Simulation summary

* Bi2WO4(TeO3)2 in C2/c, #15: r2SCAN+rVV10 electrons per atom (filled shells, Te 5s) 1.4, band centre from the valence band top (filled shells, Te 5s) -8.11 eV, electrons per atom (filled shells, Te 5p) 1.9, band centre from the valence band top (filled shells, Te 5p) -4.27 eV, electrons per atom (filled shells, O 2p) 4.9, band centre from the valence band top (filled shells, O 2p) -2.84 eV
* Ti2Nb4Ge3C3 in C2/c, #15: r2SCAN meta-GGA electrons per atom (filled shells, Ge 4p) 2.8, band centre from the Fermi level (filled shells, Ge 4p) -3.29 eV, electrons per atom (filled shells, C 2p) 3.2, band centre from the Fermi level (filled shells, C 2p) -4.35 eV
* Sr3Ni4Sn4 in I-43m, #217: r2SCAN meta-GGA electrons per atom (filled shells, Ni 3d) 8.9, band centre from the Fermi level (filled shells, Ni 3d) -1.99 eV, electrons per atom (filled shells, Sn 5s) 1.6, band centre from the Fermi level (filled shells, Sn 5s) -7.71 eV, electrons per atom (filled shells, Sn 5p) 3.4, band centre from the Fermi level (filled shells, Sn 5p) -2.56 eV
* Ca4AsNTe in Cmcm: r2SCAN+rVV10 electrons per atom (filled shells, As 4s) 1.8, band centre from the valence band top (filled shells, As 4s) -9.47 eV, electrons per atom (filled shells, As 4p) 5.0, band centre from the valence band top (filled shells, As 4p) -1.33 eV, electrons per atom (filled shells, N 2p) 4.9, band centre from the valence band top (filled shells, N 2p) -1.51 eV
* CuFeAlS4 in P4122, #91: r2SCAN meta-GGA electrons per atom (filled shells, Cu 3d) 9.6, band centre from the Fermi level (filled shells, Cu 3d) -2.40 eV, electrons per atom (filled shells, Fe 3d) 6.4, band centre from the Fermi level (filled shells, Fe 3d) -3.27 eV, electrons per atom (filled shells, Al 3p) 1.7, electrons per atom (filled shells, S 3p) 4.7
* CuI2Cl in P21/m, #11: r2SCAN+rVV10 electrons per atom (filled shells, Cu 3d) 9.8, band centre from the valence band top (filled shells, Cu 3d) -1.31 eV, electrons per atom (filled shells, I 5p) 5.0, band centre from the valence band top (filled shells, I 5p) -3.10 eV, electrons per atom (filled shells, Cl 3p) 5.6, band centre from the valence band top (filled shells, Cl 3p) -3.76 eV
* CsCuRuF6 in C2/c: r2SCAN meta-GGA electrons per atom (filled shells, F 2p) 5.6, band centre from the valence band top (filled shells, F 2p) -5.54 eV
* Fr2NpF6 in P-3m1, #164: r2SCAN+U electrons per atom (filled shells, Np 6d) 1.2, band centre from the valence band top (filled shells, Np 6d) -4.41 eV, electrons per atom (filled shells, Np 5f) 3.7, band centre from the valence band top (filled shells, Np 5f) -0.83 eV, electrons per atom (filled shells, F 2p) 5.5, band centre from the valence band top (filled shells, F 2p) -3.54 eV